r2SCAN on r2SCAN+rVV10 geometries predicts that a C atom (in C9H24N3Zr; bonded to 2 H, N and C; C-N 1.45 Å, C-C 1.53 Å; one of 2 alike) of reacted Zr(NEtMe)4 (split into C9H24N3Zr (on O and Si) and C3H8N (on Si)) on dried amorphous SiO2, with strained, exposed Si and 1.4 free OH per nm² (coverage 0.69 per nm²) (remark: one small patch, and a learned potential made the glass; the surface is metastable, as it has a lower form; other products may be lower) has a Bader effective charge of carbon in the ground state of 0.41 e, a Bader charge of C with the core hole (hole charge included) of -0.74 e, a gain in QTAIM electron population of the adsorbate due to the core hole (exaggerates the charge transfer) of 0.14 and an initial-state C 1s CLS range over like atoms (max − min) of 0.07 eV.